We ran transition-state theory on rev-vdW-DF2//r2SCAN+rVV10 on the reaction PH2C(CH3)3(g) → PHC(CH3)3* + H* (dissociative adsorption) at two bonded surface atoms (bare Si and bare Si) on Si(110) with H termination away from the reaction site (1.25 nm² cell) (remark: r2SCAN+rVV10 missed its lab check on barriers) and found that its log₁₀ of the first-order rate constant for reaction from the adsorbed state, in s⁻¹, at 400 °C is 8.5, its log₁₀ of the first-order rate constant for reaction from the adsorbed state, in s⁻¹, at 600 °C is 9.6, its log₁₀ of the first-order rate constant for reaction from the adsorbed state, in s⁻¹, at 800 °C is 10.3 and its log₁₀ of the first-order rate constant for reaction from the adsorbed state, in s⁻¹, at 1000 °C is 10.8.

We ran transition-state theory on rev-vdW-DF2//r2SCAN+rVV10 on the reaction O-SiHCl2* + NH3 → O-SiHCl(NH2)* + HCl (co-reactant's ligand exchange; following O-H* + SiHCl3 → O-SiHCl2* + HCl; the grafted Si is bonded to one O of the surface) on α-cristobalite SiO2(101) terminated by 4.9 non-geminal single silanol groups per nm² (1.63 nm² cell) (remark: r2SCAN+rVV10 missed its lab check on barriers; the products lie above the transition state) and found that its log₁₀ of the first-order rate constant for reaction from the adsorbed state, in s⁻¹, at 300 °C is 8.5 and its log₁₀ of the first-order rate constant for reaction from the adsorbed state, in s⁻¹, at 400 °C is 9.0.

We ran transition-state theory on rev-vdW-DF2//r2SCAN+rVV10 on the reaction C2H4(g) → C2H4* (addition to dangling bonds; one C atom bonds to each site) at the two atoms of one dimer (bare Ge and bare Ge) on bare silicon (001) wafer surface, 2×1 reconstructed (2.36 nm² cell) (remark: r2SCAN+rVV10 missed its lab check on barriers) and found that its log₁₀ of the first-order rate constant for reaction from the adsorbed state, in s⁻¹, at 800 °C is 10.8 and its log₁₀ of the first-order rate constant for reaction from the adsorbed state, in s⁻¹, at 1000 °C is 11.0.